Computed values

CoNi4 intermetallic (I4/m) by MACE-MPA-0 (machine-learned potential) → lowest optical phonon at the zone centre (negative if imaginary) 179.5 cm⁻¹
ScInGaN3 (C2) by HISS → calculated widest gap near the Fermi level 3.804 eV, calculated gap between filled and empty levels 3.804 eV